DFT results

r2SCAN predicts that H substituting for N (next to 3 Hf and 3 Zr) in HfZr2CN2 in P3m1 (1 of 8 replaced) has a lattice parameter along the a axis of 3.260 angstrom, a lattice constant c of 7.968 angstrom, a mean distance between the dopant and its 6 nearest neighbours of 2.346 angstrom and a relative change in mean atomic volume of 0.035 %.